[r2SCAN] reconstructed bare β-Si₃N₄(0001), one impact of a neutral 25 eV He atom, normal incidence, impact line 1.78 Å from a N atom 0.8 Å below the top and 0.46 Å from a Si atom 1.9 Å below the top, slab at 0 K, at peak force on the projectile (remark: not checked against measurements; the pseudopotentials make the closest collision's repulsion too low; one trajectory, not a mean): potential energy U, with U = 0 for the slab at rest and the projectile infinitely far away = 16.33 eV
[rev-vdW-DF2] I transfer from adsorbed MoO₂I₂ to the Mo/Si-terminated tetragonal MoSi₂(110) surface to give MoO₂I* and I* (remark: this method puts whole depositions too far uphill): energy change of the surface reaction, each species adsorbed on its own = 0.11 eV
[PBEsol] substitutional Ti_Zr defect in an o-Hf₀.₅Zr₀.₅O₂ stack with TiN(111) contacts on both sides and 5.6×10¹⁴ cm⁻² of additional O, 3.0 Å from the electrode's outer plane at interface 2, at a site bonded to 6 O, 6.3×10¹³ per cm² (remark: one site in one model): number of electrons transferred from the defect to the electrode (Bader) = -0.33, Bader charge of the Ti atom = 1.97 e
[r2SCAN] β-Ga₂O₃ (C2/m, no. 12), Sn–C defect pair (Sn_{Ga}–C_{O}), charge -1, on the O site with 4 Ga at 1.87 to 2.07 Å and the Ga site with 6 O at 1.94 to 2.07 Å, atom: Ga with 1 C at 1.93 Å and 5 O at 1.93 to 2.43 Å, 1.9 Å from the defect: ground-state Bader charge of Ga = 1.77 e, Bader charge difference Δq of Ga (defective minus pristine crystal) = -0.23 e
[rev-vdW-DF2//r²SCAN+rVV10] hydroxylated α-Al₂O₃(0001) with 15.3 bridging OH/nm², reaction O-AlMe(OiPr)* + H2O2 → O-Al(OMe)(OiPr)* + H2O (oxidant's insertion; following O-H* + AlMe2(OiPr) → O-AlMe(OiPr)* + CH4; the grafted Al is bonded to one O and one OH of the surface), 1.37 nm² surface cell (remark: not checked against measurements): energy of adsorption before reaction, with negative values for bound states = -0.97 eV, energy of the separated products relative to the separated reactants = -3.80 eV, energy of the adsorbed products relative to the separated reactants, before desorption = -4.49 eV, desorption energy E_des (gaseous product) = 0.68 eV
[PBEsol on HSE06 geometries] α-quartz SiO2 (P3221), Ga on Si's site next to Ge on Si's site, charge +1, spin 1, about C1 symmetry, nucleus: O with 2 Si at 1.59 to 1.64 Å, 4.09 Å from the atom with the most spin (remark: not a gapped ground state in this method): ¹⁷O isotropic hyperfine coupling constant = -2.78 MHz, anisotropic ¹⁷O hyperfine coupling constant b (A∥ = a + 2b) = -7.74 MHz, ¹⁷O NQCC = -4.14 MHz, N↑ − N↓ in the atom's Voronoi cell = 0.095 electrons
[r²SCAN+rVV10] bare Si(100), with buckled dimers (p(2×2)), reaction Sn(NMe2)4 → Sn(NMe2)3* + NMe2* (dissociative adsorption), 1.18 nm² cell: length of the newly formed Sn–Si bond in the product = 2.64 angstrom, length of the newly formed N–Si bond in the product = 1.75 angstrom
[HSE06 on r²SCAN+rVV10 geometries] zinc blende ZnO doped with La on 8.33% of cation sites, charge-compensated by cation vacancies on 4.17% of cation sites, stress-free, Zn₄₂La₄O₄₈ SQS supercell, one configuration (remark: not checked against measurements): relative energy with respect to the wurtzite phase = 8.2 meV per formula unit
[PBEsol on HSE06 geometries] pseudomorphic Al₀.₂₅Ga₀.₇₅N layer on a GaN(0001) substrate, N vacancy (charge +1; 6.1 Å into the Al0.25Ga0.75N from the interface at the Ga face (0001) of GaN; nearest its centre are Ga at 2.0 Å, Ga at 2.0 Å and Ga at 2.0 Å) in a stack (remark: atoms' shifts narrowly missed their lab check; one small model of the interface; the alloy is an ordered stand-in): mean defect-induced chemical shift of the gallium 2p binding energy (initial state, 3 atoms at 2.0 Å from the defect centre) = 0.89 eV, defect-induced Al 2p BE shift in the initial-state approximation (one atom, 2.0 Å from the defect center) = 1.07 eV, mean defect-induced chemical shift of the nitrogen 1s binding energy (initial state, 5 atoms at 3.1 Å from the defect centre) = 0.50 eV, defect-induced N 1s core-level binding energy shift (initial-state approximation, mean of 6 atoms at 3.2 Å from the defect centre, lower-valued of 2 groups there) = 0.46 eV, defect-induced N 1s core-level binding energy shift (initial-state approximation, single atom at 3.2 Å from the defect centre, higher-valued of 2 groups there) = 0.55 eV, defect-induced Ga 2p BE shift in the initial-state approximation (one atom, 3.2 Å from the defect center) = 0.37 eV
[DD-PBE0 on HSE06 geometries] baddeleyite-type HfO₂, Tc atom occupying a Hf lattice site, charge -1, spin 1, about C1 symmetry, nucleus: Hf with 7 O at 2.04 to 2.25 Å, 3.39 Å from the atom with the most spin (remark: hardly checked against measurements for such a metal; the isotropic part lacks core polarization): isotropic component of the ¹⁷⁷Hf hyperfine tensor = 5.52 MHz, ¹⁷⁷Hf anisotropic hyperfine parameter b (A∥ = a + 2b) = 0.27 MHz
[LDA] defective BaZrO₃ in the perovskite structure with 1 O vacancy and 2 Ba-site Na per 8 f.u., lowest-energy configuration found, zero stress, Pmm2, pseudocubic axes a ≤ b ≤ c (remark: not checked against measurements; its symmetry isn't settled; includes local shifts around the defects): average polar displacement of Zr along a = 0.024 angstrom, b component of the average Zr polar displacement = 0.000 angstrom, average polar displacement of Zr along c = 0.000 angstrom
[DD-PBE0 on HSE06 geometries] 4H-SiC, P–Cl defect pair (P_{C}–Cl_{C}), 4H polytype, charge -1, spin 1/2, on the hexagonal site of C and the quasi-cubic site of C, about C1 symmetry, nucleus: C with 4 Si at 1.86 to 1.89 Å, 4.42 Å from the atom with the most spin (remark: probably depends on the cell's size): carbon-13 contact hyperfine coupling = 24.0 MHz, b(¹³C) (where A∥ = a + 2b) = 0.76 MHz, N↑ − N↓ in the atom's Voronoi cell = 0.011 electrons
[LAK on r²SCAN geometries] amorphous Ga-Zn oxide (Ga:Zn = 2:1), O atom (bonded to 3 Ga; 3.90 Å from the defect) at an O vacancy (charge +2; the missing O was bonded to 3 Ga; nearest metals Ga at 2.7 Å, Ga at 2.7 Å, Ga at 3.3 Å, Zn at 3.3 Å and Ga at 3.3 Å) (remark: such values missed their lab check; a learned potential made the glass): ¹⁷O quadrupole coupling constant (C_Q) = 5.47 MHz
[TASK on r²SCAN geometries] AlP (space group F-43m) doped with Sn to 1.5×10²¹ cm⁻³ (6.25% substitution of Al), neutral dopants on a regular lattice, r2SCAN cell of the dopant-free crystal, SOC off (remark: not checked against measurements): EF relative to the CB edge (undoped host, rigid bands, equal number of added electrons) = 0.550 eV, rigid-band density of states at the Fermi level of the undoped host at the same electron concentration = 5.1e+21 per eV per cm³
[r2SCAN] tetragonal (P42/nmc) HfO2 with Nd on 6.25% of the cation sites and compensating vacancies on 1.56% of the O sites, clamped to the polar phase's (001) plane at 0% biaxial strain, in its own lowest orientation, one quasi-random Hf30Nd2O63 cell (remark: the same calculation in r2SCAN+rVV10 missed its lab check; the tetragonal cell is distorted, and is tetragonal only on average): energy referenced to the polar Pca21 film = 67.8 meV per formula unit
[rev-vdW-DF2] the reaction HCHO* → HCO* + H* on Ir(111) precovered with 1.9 hfac per nm², 1.61 nm² cell, hfac: hexafluoroacetylacetonate (remark: the saddle is mainly another motion than the bond's breaking): TS C···H distance (bond cleavage) = 1.16 angstrom, transition-state imaginary-mode wavenumber with immobile slab atoms, sign dropped = 134 1/cm, q_Bader(ads) at the TS = -0.37 e, ZPE difference between transition state and initial state = -0.09 eV
[RPBE] Co in place of W at the coincidence heterointerface of tetragonal WSi₂(110) and Si-terminated zinc-blende (3C) SiC(111), interfacial solute density of one atom per 0.71 nm², 4:9 surface cells in coincidence at 0.2°, SiC side strained by -1.7% and -2.5% (remark: the same calculation in r2SCAN missed its lab check; an idealized interface, with no sites tried inside the SiC): effect of solute on work of separation, per solute atom, Rice-Wang (positive = cohesion-enhancing, negative = embrittling), WSi₂-side fracture surface carrying the solute = -0.80 eV
[LAK on r²SCAN geometries] amorphous In-Ga-Zn-O (In:Ga:Zn = 1:1:4), O atom (bonded to 1 In and 3 Zn at 1.89 to 2.23 Å), no defects, quench #6 (remark: such values missed their lab check; a learned potential made the glass): ¹⁷O quadrupole coupling constant (C_Q) = -2.06 MHz
[CCSD(T)//ωB97X-D3(BJ)] gas-phase proton-transfer reaction Nb(CH₃)₃Cl₂ + HI → Nb(CH₃)₂Cl₂I + CH₄ (remark: the same calculation in ωB97M-V missed its lab check on activation energies; its basis overbinds saddles with such heavy atoms, so the barrier is probably too low): Δ‡H at 298 K (singlet PES, referenced to separated reactants) = 27.1 kJ mol⁻¹
[PBEsol] hydroxylated monoclinic ZrO₂(001) slab carrying 7.5 bridging OH groups per square nanometer, band of the bend of OH bonded to two Zr (the 2nd highest in wavenumber of 3 such; 3 modes per cell) at the reacting site before the step O-H* + MoO2Cl2 → O-MoO2Cl* + HCl, cell area 1.1 nm² (remark: such values missed their lab check in r2SCAN+rVV10): intensity-weighted mean harmonic frequency = 653 1/cm
[r2SCAN] tetragonal Ti₂N (P4₂/mnm, no. 136), I at a vacancy trap on the Ti sublattice, 8 Ti and 2 N around the I atom, N of the host moved out of lattice position (remark: not checked against measurements; the lowest interstitial has a host atom off its site, which may take a high barrier to reach; in the undisturbed crystal it would dissolve less, bind to vacancies more strongly and perhaps move faster; the small cell strains the interstitial, raising its energy): ZPE-uncorrected E_bind(I_i–vacancy) with attraction taken as positive = 5.44 eV, interstitial I–vacancy binding energy including zero-point energy (positive = attractive) = 5.45 eV
[DD-r²SCAN + one-dimensional multiphonon theory with HSE06 coupling] wurtzite AlN, Mn atom occupying an Al lattice site, spin state with total moment 4 μB for defect charge 0 and 5 μB for defect charge -1 (remark: from an extrapolated curve; other routes probably dominate; such values missed their lab check badly, and real capture can be far faster): hole capture cross section by direct multiphonon emission at 300 K for the defect in charge state -1 = 1.7e-20 cm²
[DD-PBE0 on r²SCAN geometries] one Y interstitial in carbon-doped oxide (SiCOH) with one in four bridges being CH₂, averaged over the lowest-energy site in each cell (remark: not checked against measurements; the glass is a bond-switching model): (3+/1+) charge transition level above the VBM = 3.21 eV, (1+/0) charge transition level above the VBM = 6.34 eV
[DD-PBE0 on r²SCAN geometries] an extra Co atom in amorphous Hf2Si2O5N2, mean over cells' lowest sites (remark: not checked against measurements; a learned potential made the glass): (2+/1+) charge transition level above the VBM = 3.21 eV, (1+/0) charge transition level above the VBM = 3.66 eV, acceptor ionization energy (0/1−) = 3.90 eV
[r2SCAN] GaAs (F-43m) with P on 1.56% of the As sites (3.4×10²⁰ cm⁻³), periodic array of neutral dopants, at the undoped r2SCAN lattice, no spin-orbit coupling (remark: not checked against measurements): energy of the L valley above the CBM (undoped) = 0.410 eV, conduction valley shift (EL − Ec)_doped − (EL − Ec)_undoped = -0.003 eV
[rev-vdW-DF2//r²SCAN+rVV10] reconstructed clean C54-TiSi₂(001) after adsorption of 3.8 O per nm², removal of one surface atom as Ti(g), 1.57 nm² surface cell (remark: not checked against measurements; a rebuilt layer, which a real surface needn't reach; an upper bound): removal energy of the most easily removed site found, with surface species providing any ligands = 7.55 eV
[PBEsol on rescaled r²SCAN geometries] hexagonal Hf (P6₃/mmc, no. 194), one carbon atom captured by a single vacancy, C 6-fold coordinated to Hf, vacancy creation included, relative to C in diamond (remark: not checked against measurements; a site further from the vacancy may bind it more): dissolution energy neglecting zero-point vibrations = 0.62 eV
[LAK on r²SCAN geometries] amorphous In-Ga oxide (In:Ga = 2:1), O atom (bonded to 2 In and 1 Ga at 1.86 to 2.17 Å), defect-free, quenched sample 6 (remark: such values missed their lab check; a learned potential made the glass): ¹⁷O quadrupole coupling constant (C_Q) = 4.33 MHz
[HSE06 ΔSCF on r²SCAN+rVV10 geometries] wurtzite ZnO(101̄0) hydroxylated to 3.0 terminal and 3.0 bridging OH plus 3.0 adsorbed H₂O per nm², surface O atom (bonded to H and Zn, and to Mg of the adsorbate; accepting an H bond from O; 0.1 Å below the adsorbate-free surface's top heavy atom) beside the adsorbed product of the step O-H* + MgCp2 → O-Mg(C5H5)* + CpH, surface coverage 0.75 nm⁻² (remark: its lab check passed, but had no case like this; the product may have lower forms): BE(O 1s) relative to E_vac of the surface prior to adsorption (single-line experimental calibration) = 536.39 eV, binding energy offset of the oxygen 1s photoemission peak from the substrate's own peak = 1.44 eV
[r2SCAN] Zn₂SnO₄ (P₄₁₂₂), with 6.25% of Zn replaced by Ga (1.5 × 10^21 cm^-3), dopants: neutral and periodic, site neighbors: 6 O, lattice: undoped r2SCAN, site symmetry: 2, SOC: off (remark: not checked against measurements; another form is close in energy, and other methods may prefer it): EF − EC (undoped host with the same number of electrons in jellium) = 1.388 eV
[rev-vdW-DF2] Ru(CH3)Cp(CO)2 adsorbed on Ru(0001) precovered with 10.1 H per nm², surface cell area 1.59 nm² (remark: this method missed its lab check on clean surfaces; it may split as it lands; the search may have missed a lower arrangement of the layer): change in adsorption energy relative to the clean surface (positive = weaker binding) = 0.32 eV
[r²SCAN+rVV10] suspended 6-cation-layer-thick TiO₂ membrane cut parallel to the (101) plane of anatase (I41/amd), p(2×1), clean surfaces, 1 Si on Ti sites per 39 Å², dopants one cation layer below the surface (remark: not checked against measurements; the k-mesh can miss a band edge): E_vac − E_VBM at the surface closest to the dopants = 7.66 eV, E_vac − E_VBM at the far surface = 7.67 eV, electron affinity (E_vac − EC), near-dopant face = 5.04 eV, far-side electron affinity = 5.04 eV, computed band gap Eg (counting any surface states) = 2.63 eV